Computed values

Calculations on ordered Hg0.5Zn0.5SnO3 (R3) with HSE06@PBE yield a calculated min. direct gap of 2.070 eV.

Calculations on ordered Na0.5Li0.5TaO3 (Cmmm) with r2SCAN meta-GGA yield a calculated min. direct gap of 3.210 eV.

With WC, we obtain for a nanosheet of Sb6SSe4Te4 a calculated min. direct gap of 0.905 eV.

Calculations on AlB5N3As3 (C2) (in the unit cell of AlB5N3P3) with HSE06@PBE yield a calculated min. direct gap of 2.107 eV.

With DFT (PBE), we obtain for a nanosheet of diantimony tritelluride (Sb2Te3) a calculated min. direct gap of 0.976 eV.

Calculations on Pb2ZnS3 (P3m1) with HSE06 hybrid DFT yield a calculated min. direct gap of 2.299 eV.

Calculations on Sc2GaN3 (P-3m1) (-2.4% uniaxial strain along [11-20]) with GW (G0W0@PBE) yield a calculated min. direct gap of 2.858 eV.

With mBJ, we obtain for Ba3Sn2 (P4_32_12) ([001] axis strained by -1.5%, remaining dimensions unchanged) a calculated min. direct gap of 0.815 eV.